formula & symmetry & case & functional & remark & result & measured \\
\hline
Ga5Pd & I4/mcm & point defect Si_{Ga} (2-fold site), 1 in 20 & r2SCAN & - & substitution energy 0.76 eV & - \\
Ag3O4 & P21/c & (010) surface, 4.6 Å film & PBEsol & - & mean nearest-neighbour distance 1.985 Å; separation of the film's two opposite outermost atomic planes 3.046 Å; closest atom–atom distance 1.973 Å & - \\
ZnCuBaAs2 & I-4m2 & point defect Hf_{Ba}, 1 in 5 & PET-OMat-S (machine-learned potential) & - & substitution energy 1.21 eV & - \\
Ir2CoRuSi8 & Cmmm & - & MACE-MPA-0 (machine-learned potential) & - & bulk modulus K 169 GPa & - \\
RhRu2 & C2/c & (001) surface, 4.2 Å film & r2SCAN & doubtful: it includes the strain energy of another functional's geometry & surface energy σ 2.52 J/m2 & - \\
Cd3F2Br4 & I4/mmm & (100) surface, 4.0 Å film & PBEsol & - & calculated E_g 1.69 eV & - \\
Cd5Zn3S4Se2Te2 & Cm & - & PET-MAD-S 1.6 (machine-learned potential) & - & average volume per atom 26.1 Å^3/atom & - \\
CdPb2S2Se & P3m1 & neutral point defect S_{Se}, 24-atom cell, from the pure elements & PBE & doubtful: it includes the strain energy of another functional's geometry & defect formation enthalpy ΔH_f -0.17 eV & - \\
Sn4VS10 & C2/m & ultrathin sheet, 2 layers & r2SCAN & - & largest local magnetic moment (spin contribution) 1.056 Bohr magnetons & - \\
ZnLi & Pm-3m & (110) surface, 17.2 Å film & PET-OMat-S (machine-learned potential) & - & surface energy σ 0.58 J/m2 & - \\
TiZr2N3 & P2/m & point defect Nb_{Zr} (site 2 of 3), 12.5% Nb & r2SCAN & - & a-axis lattice constant 5.472 Å; cell length b 3.164 Å; cell parameter along the c axis 7.756 Å; mean distance between the dopant and its 6 nearest neighbours 2.238 Å; ΔV/V (per-atom volumes) -1.094 % & - \\
cubic PdSe2 & - & (111) surface, 3.6 Å film & PBEsol & - & E_vac − E_CBM 5.32 eV & PdSe2 (Pbca): electron affinity 4.35 eV (nanostructure, 10.5 nm thick nanosheet) \\
L12 Pt3V & - & - & PBE & - & density of states N(E) averaged over approximately E_F ± 0.4 eV 1.065 states/eV per atom; spin polarization around the Fermi energy 67.04 %; largest local magnetic moment (spin contribution) 1.438 Bohr magnetons & Pt3V (phase not stated): ordered moment 1 μB (for V, 1.7 K, atomically ordered) \\
ordered SrS0.25Se0.75 & R-3m & - & PBE & - & a-axis lattice constant 4.412 Å; cell parameter along the c axis 43.26 Å & - \\
ordered MoS0.5Se1.5 & P3m1 & - & HSE06 & - & calculated largest energy gap near the Fermi level 1.265 eV; calculated energy gap between occupied and unoccupied states 1.265 eV & - \\
In2PAs & Pmn21 & (100) surface, 4.3 Å film & PET-OMat-S (machine-learned potential) & - & surface energy σ 0.41 J/m2 & - \\
TaW3Si8 & P4/mmm & neutral C interstitial, 24-atom cell & PBEsol & - & density of states N(E) averaged over approximately E_F ± 0.4 eV 0.257 states/eV per atom & - \\
ErP & Fm-3m & Ge substituting for P, 12.5% Ge & PBE & doubtful: the cells may be in different spin or electronic states, so their differences needn't come from the stated change & density of states N(E) averaged over approximately E_F ± 0.4 eV 1.830 states/eV per atom; spin polarization around the Fermi energy -73.12 %; net μ_spin per cell 21.95 Bohr magnetons; largest local magnetic moment (spin contribution) 2.735 Bohr magnetons & - \\
Au4CaSrO8 & I-4 & - & PBEsol0 & - & calculated largest energy gap near the Fermi level 4.049 eV; calculated energy gap between occupied and unoccupied states 4.049 eV & - \\
ZrTiInC & P-6m2 & V substituting for Ti, 25% V & PBEsol & - & a-axis lattice constant 3.211 Å; cell parameter along the c axis 14.39 Å; mean distance between the dopant and its 3 nearest neighbours 2.081 Å; ΔV/V (per-atom volumes) -1.392 % & - \\
InTe & P63/mmc & (10-10) surface, 15.0 Å film & PBE & - & mean nearest-neighbour distance 3.093 Å; separation of the film's two opposite outermost atomic planes 13.63 Å; closest atom–atom distance 3.047 Å & - \\
ordered CsI0.5Br0.5 & P4/mmm & point defect Te_{Br}, 1 in 8 & PBEsol & - & calculated largest energy gap near the Fermi level 2.917 eV; calculated energy gap between occupied and unoccupied states 0.000 eV & - \\
β-La & - & point defect Y_{La}, 1 in 27 & r2SCAN+SOC & doubtful: the cells may differ in a second way, such as a distortion that only some of them made, so their differences needn't come from the stated change & density of states N(E) averaged over approximately E_F ± 0.4 eV 1.530 states/eV per atom & - \\
AlGaS3 & R-3 & point defect Si_{Ga}, 12.5% Si & PBE & doubtful & net μ_spin per cell 0.250 Bohr magnetons; largest local magnetic moment (spin contribution) 0.048 Bohr magnetons & - \\